Computed values

[r2SCAN with HSE06 band edges] Al7BN8 in Cm, Va(N) defect, site at 0.42 0 0.67, multiplicity 2, Wyckoff letter a: full width at half maximum of the emission band at 300 K for electron capture at charge +2 = 0.69 eV
[HSE] Y2FeCrO6(10-1) surface in P21/c, top layer O, then 2 O and Y, from the bulk band edges: E_vac − E_CBM = 2.49 eV
[r2SCAN with HSE06 band edges] fluoborite (Mg3(BO3)F3), Al(Mg) defect, optimal growth conditions for forming the defect: defect formation energy with EF halfway between the VBM and CBM = -0.13 eV
[HSE] Rb2Pt(CN)4 in Imma, (101) surface, ending in N over C, from the bulk band edges: E_vac − E_CBM = 3.39 eV
[r²SCAN] MgHf2Pt2(201) surface in P4/mbm, top layer Pt, then Hf: Pt surface-atom displacement along the outward normal, referenced to the slab center = -0.24 Å
[HSE] Ba2CrO5(100) surface in C2/m, top layer O, then Cr, from the bulk band edges: ionization potential = 6.40 eV
[r2SCAN+rVV10] BaCa2Te3(10-10) surface in P-3m1, top layer a half-occupied layer of BaTe, then CaTe: calculated Eg(surface) = 1.61 eV
[r2SCAN+rVV10] C12H8Ca2O6(010) surface in P21/c, top layer H, then HO2: E − E_VBM of occupied surface states = 0.14 eV, mean tensile surface stress (τ11 + τ22)/2 = 0.3 N/m